optB88-vdW//rev-vdW-DF2 run on reaction Ni(iPr-amd)2* → Ni(iPr-amd)* + iPr-amd* on Al/Ni-terminated NiAl(110) precovered with 0.6 iPr-amd per nm², 1.64 nm² cell, iPr-amd: N,N'-diisopropylacetamidinate (remark: the same calculation in rev-vdW-DF2 missed its lab check on clean surfaces' barriers; the barrier may be far too high, as the top wasn't joined to the reactant; any barrier to entering the layer is left out; no saddle, as the path falls straight to the products) finished: maximum energy along the proposed reaction path, relative to the gas-phase reactant = -1.19 eV
optB88-vdW//rev-vdW-DF2 run on decomposition of adsorbed SiCl3I to adsorbed SiCl2I and adsorbed Cl on silicon-terminated HfSi(210) (indexed with b < c < a) (remark: the same calculation in rev-vdW-DF2 missed its lab check; it probably has a faster way to split; no saddle was found on the path) finished: maximum energy along the proposed reaction path, relative to the gas-phase reactant = -2.23 eV
RPBE//rev-vdW-DF2 run on SiBr4* → SiBr3* + Br* on Mo(110) (remark: it probably has a faster way to split; no saddle, as the path falls straight to the products; a reactant or product has no intact minimum; further bonds break past the saddle) finished: maximum energy along the proposed reaction path, relative to the gas-phase reactant = -2.24 eV
r2SCAN+rVV10//rev-vdW-DF2 run on Al(CH3)3(ads) → Al(CH3)2(ads) + CH3(ads) on RuAl(100) (Al termination, Ru precoverage 22.3 nm⁻²), slab area 1.07 × 10⁻¹⁴ cm² per cell (remark: the same calculation in rev-vdW-DF2 missed its lab check on clean surfaces' barriers; the program warned about an electronic state; the layer is metastable; no saddle was found on the path) finished: maximum energy along the proposed reaction path, relative to the gas-phase reactant = -3.83 eV, highest energy along the proposed pathway minus the clean-surface value, both relative to the gas phase = -3.24 eV
rev-vdW-DF2 run on HBr_ads → Br_ads + H_ads on TiN(100), N/Ti-terminated (remark: this method missed its lab check; no saddle was found on the path; a reactant or product has no intact minimum) finished: maximum energy along the proposed reaction path, relative to the gas-phase reactant = -0.30 eV
optB88-vdW//rev-vdW-DF2 run on the reaction SiH3N(C(CH3)(NCH3))(CH3)* → SiH2N(C(CH3)(NCH3))(CH3)* + H* on Ru(0001) (remark: the same calculation in rev-vdW-DF2 missed its lab check; it probably has a faster way to split; no saddle, as the path falls straight to the products; a reactant or product has no intact minimum) finished: maximum energy along the proposed reaction path, relative to the gas-phase reactant = -3.11 eV
RPBE//rev-vdW-DF2 run on dissociation of adsorbed Si2H6 into adsorbed SiH3SiH2 and H on the Si-terminated C54-TiSi2(111) surface precovered with 4.4 CH3CH(CH3)O/nm², slab area 1.36 × 10⁻¹⁴ cm² per cell (remark: the layer has a lower arrangement that the search missed; the surface itself rearranges; counts from the reactant's rearranged layer; the top may be too high, as its layer is in a higher form than the reactant's; the search may have missed a lower arrangement of the layer; the barrier may be far too high, as the top wasn't joined to the reactant; no saddle, as the path falls straight to the products; further bonds break past the saddle) finished: maximum energy along the proposed reaction path, relative to the gas-phase reactant = 1.96 eV
r2SCAN+rVV10//rev-vdW-DF2 run on splitting of Zn(C2H5)2* into co-products Zn(C2H5)* and C2H5* on the (111) face of rhodium (remark: the same calculation in rev-vdW-DF2 missed its lab check; it probably has a faster way to split; no saddle, as the path falls straight to the products; the slab's lower magnetic state isn't used; a reactant or product has no intact minimum) finished: maximum energy along the proposed reaction path, relative to the gas-phase reactant = -1.88 eV
rev-vdW-DF2 run on the reaction Al(CH3)2F* → Al(CH3)F* + CH3* on W(110) (remark: this method missed its lab check; no saddle, as the path falls straight to the products; the top lies below the separated reactants or products) finished: maximum energy along the proposed reaction path, relative to the gas-phase reactant = -2.00 eV
optB88-vdW//rev-vdW-DF2 run on the reaction Al(CH3)2I* → Al(CH3)2* + I* on Al-terminated γ-TiAl(110) (remark: the same calculation in rev-vdW-DF2 missed its lab check; no saddle, as the path falls straight to the products; a reactant or product has no intact minimum; further bonds break past the saddle) finished: maximum energy along the proposed reaction path, relative to the gas-phase reactant = -1.33 eV
optB88-vdW//rev-vdW-DF2 run on decomposition of surface-bound I2 to 2 surface-bound iodine atoms on the Co(0001) facet (remark: the same calculation in rev-vdW-DF2 missed its lab check; no saddle, as the path falls straight to the products; a reactant or product has no intact minimum) finished: maximum energy along the proposed reaction path, relative to the gas-phase reactant = -1.46 eV
RPBE//rev-vdW-DF2 run on IrH(PF3)4* → IrH(PF3)3* + PF3* over the Si-terminated (011) facet of IrSi (b < a < c) (remark: no saddle, as the path falls straight to the products) finished: maximum energy along the proposed reaction path, relative to the gas-phase reactant = 1.39 eV